First-principles data

LDA predicts that MnFe$_{2}$Co [P2/m, monoclinic] (biaxially strained by -2% in the (001) plane) has a magnetic moment of 1.73 μB per atom.

PBE+D3(BJ) gives Hf$_{4}$S$_{5}$Te$_{3}$ [Pm, monoclinic] (under uniaxial strain of +3% in the [010] direction) a volume of 25.1 Å³ per atom.